Calculated properties

r²SCAN gives a Ga atom (bonded to 4 O; 3.05 Å from the defect) at an O vacancy (charge +2; the missing O was bonded to 2 Ga and 1 Zn; nearest metals Ga at 2.0 Å, Ga at 2.4 Å, Zn at 2.9 Å, Ga at 3.0 Å and Zn at 3.7 Å) in amorphous oxide of Ga and Zn in the atomic ratio 2:1 (remark: such values missed their lab check; a learned potential made the glass; includes a lasting rearrangement of the glass) a quadrupole coupling C_Q of ⁷¹Ga of -14.5 MHz and a field-gradient asymmetry η of 0.68.
HSE06 on r2SCAN geometries predicts that a Ga atom (with a share of the trapped electrons; neighbours O at 1.88, 1.92, 1.93 and 2.19 Å; nearest metal In at 2.85 Å; 1.76 Å from the defect) at an O vacancy holding one H (charge -1; as H on metal; the missing O was bonded to 1 In, 1 Ga and 1 Zn; nearest metals In at 1.7 Å, Ga at 1.8 Å, Ga at 2.7 Å, Ga at 3.1 Å and In at 3.7 Å) in a-In–Ga–Zn–O with cation ratio In:Ga:Zn = 3:2:1 (remark: such values missed their lab check; a learned potential made the glass; metals trap two of the electrons, and in HSE06 such forms are almost never as stable as charge +1; includes a lasting rearrangement of the glass) has a quadrupole coupling C_Q of ⁷¹Ga of 6.2 MHz and a field-gradient asymmetry η of 0.60.
HSE06 on r2SCAN geometries predicts that a Ga atom (bonded to 6 O; to 5 O without the defect; 3.78 Å from the defect) at an O vacancy (charge +2; the missing O was bonded to 3 Ga; nearest metals Ga at 1.9 Å, Ga at 2.4 Å, Ga at 2.7 Å, Ga at 3.0 Å and Ga at 3.2 Å) in amorphous Ga2O3 (a-Ga2O3) (remark: such values missed their lab check; a learned potential made the glass) has a quadrupole coupling C_Q of ⁷¹Ga of 15.2 MHz.
HSE06 on r2SCAN geometries predicts that a Ga atom (bonded to 4 O; to 5 O without the defect; 3.51 Å from the defect) at interstitial H (charge -1; as H on metal; nearest metals Zn at 1.6 Å, Ga at 1.7 Å, Ga at 3.2 Å, Ga at 3.5 Å and Zn at 3.6 Å) in a-In–Ga–Zn–O with cation ratio In:Ga:Zn = 2:3:1 (remark: such values missed their lab check; a learned potential made the glass; usually not the lowest form at this charge) has a quadrupole coupling C_Q of ⁷¹Ga of -31.7 MHz.
HSE06 on r2SCAN geometries gives a Ga atom (bonded to 4 O; 3.17 Å from the defect) at interstitial H (charge +1; as a hydroxyl; nearest metals Ga at 2.3 Å, Ga at 2.6 Å, In at 2.7 Å, Zn at 3.0 Å and Ga at 3.2 Å) in amorphous In-Ga-Zn oxide (In:Ga:Zn = 1:4:1) (remark: such values missed their lab check; a learned potential made the glass) a quadrupole coupling C_Q of ⁷¹Ga of -18.0 MHz.
HSE06 on r2SCAN geometries gives a Ga atom (bonded to 4 O at 1.82 to 1.91 Å) in amorphous Ga-Zn oxide (Ga:Zn = 5:1) (defect-free, quenched sample 4) (remark: such values missed their lab check; a learned potential made the glass) a quadrupole coupling C_Q of ⁷¹Ga of 16.3 MHz.
LAK on r2SCAN geometries predicts that a Ga atom (bonded to 4 O and 1 H; to 4 O without the defect; 1.81 Å from the defect) at an O vacancy holding two H (charge +2; as one H on metal and a hydroxyl; the missing O was bonded to 1 In and 2 Ga; nearest metals Ga at 1.8 Å, Ga at 1.9 Å, In at 2.3 Å, Ga at 3.1 Å and Ga at 3.3 Å) in amorphous oxide of In and Ga in the atomic ratio 1:5 (remark: such values missed their lab check; a learned potential made the glass; the sign means little, as η is near 1) has a quadrupole coupling C_Q of ⁷¹Ga of 10.8 MHz.
HSE06 on r2SCAN geometries gives a Ga atom (neighbours O at 1.85, 1.89 and 1.94 Å; H at 1.56 Å; nearest metal In at 3.02 Å; 1.56 Å from the defect) at an O vacancy holding one H (charge +1; as H on metal; the missing O was bonded to 3 Ga; nearest metals Ga at 1.6 Å, Ga at 2.8 Å, Ga at 2.9 Å, In at 3.1 Å and Ga at 3.5 Å) in amorphous In-Ga oxide (In:Ga = 1:2) (remark: such values missed their lab check; a learned potential made the glass) a quadrupole coupling C_Q of ⁷¹Ga of 30.7 MHz and a field-gradient asymmetry η of 0.73.
HSE06 on r2SCAN geometries gives a Ga atom (bonded to 4 O at 1.82 to 1.92 Å) (the lower in coupling of 2 such) in a-In–Ga–Zn–O with cation ratio In:Ga:Zn = 1:2:1 (defect-free, quenched sample 6) (remark: such values missed their lab check; a learned potential made the glass; the sign means little, as η is near 1) a quadrupole coupling C_Q of ⁷¹Ga of 12.2 MHz.
r²SCAN predicts that a Ga atom (bonded to 5 O at 1.84 to 2.22 Å) in amorphous oxide of In and Ga in the atomic ratio 2:1 (defect-free, quenched sample 6) (remark: such values missed their lab check; a learned potential made the glass) has a quadrupole coupling C_Q of ⁷¹Ga of -25.3 MHz and a field-gradient asymmetry η of 0.36.
r²SCAN gives a Ga atom (bonded to 4 O; 3.82 Å from the defect) at an O vacancy (charge 0; the missing O was bonded to 1 Ga and 3 Zn; nearest metals Zn at 1.6 Å, Zn at 1.6 Å, Zn at 1.9 Å, Ga at 2.2 Å and Ga at 3.2 Å) in amorphous oxide of Ga and Zn in the atomic ratio 1:1 (remark: such values missed their lab check; a learned potential made the glass) a quadrupole coupling C_Q of ⁷¹Ga of 14.6 MHz and a field-gradient asymmetry η of 0.33.
HSE06 on r2SCAN geometries predicts that a Ga atom (bonded to 4 O at 1.81 to 1.91 Å) in a-In–Ga–Zn–O with cation ratio In:Ga:Zn = 1:3:6 (defect-free, quenched sample 5) (remark: such values missed their lab check; a learned potential made the glass; the sign means little, as η is near 1) has a quadrupole coupling C_Q of ⁷¹Ga of 18.6 MHz.
r²SCAN predicts that a Ga atom (bonded to 4 O; 3.25 Å from the defect) at an O vacancy holding one H (charge +1; as H on metal; the missing O was bonded to 2 Ga and 1 Zn; nearest metals Zn at 1.9 Å, Ga at 2.0 Å, Ga at 2.4 Å, Zn at 3.2 Å and Ga at 3.3 Å) in amorphous oxide of Ga and Zn in the atomic ratio 1:2 (remark: such values missed their lab check; a learned potential made the glass) has a quadrupole coupling C_Q of ⁷¹Ga of -5.5 MHz and a field-gradient asymmetry η of 0.85.
r²SCAN gives a Ga atom (bonded to 4 O; 2.71 Å from the defect) at an O vacancy holding one H (charge +1; as H on metal; the missing O was bonded to 3 In and 1 Ga; nearest metals In at 2.5 Å, In at 2.5 Å, In at 2.7 Å, Ga at 2.7 Å and In at 3.0 Å) in amorphous In-Ga oxide (In:Ga = 1:1) (remark: such values missed their lab check; a learned potential made the glass; includes a lasting rearrangement of the glass) a quadrupole coupling C_Q of ⁷¹Ga of 12.4 MHz and a field-gradient asymmetry η of 0.45.
HSE06 on r2SCAN geometries predicts that a Ga atom (bonded to 4 O; 3.96 Å from the defect) at interstitial H (charge +1; as a hydroxyl; nearest metals Zn at 2.2 Å, Zn at 2.4 Å, In at 2.6 Å, Zn at 2.6 Å and Ga at 2.9 Å) in amorphous In-Ga-Zn oxide (In:Ga:Zn = 1:3:2) (remark: such values missed their lab check; a learned potential made the glass) has a quadrupole coupling C_Q of ⁷¹Ga of -16.2 MHz.